DFT (r2SCAN) predicts that P at the Σ11 [1-10] symmetric tilt grain boundary with (113) boundary plane in fcc Ir (substituting for Ir, 1.17 solute atoms per nm²) has a shortest P–Ir interatomic distance of 2.37 Å, a q_Bader(P solute) of 0.17 e and a dilation normal to the GB plane relative to the clean GB of -0.02 Å.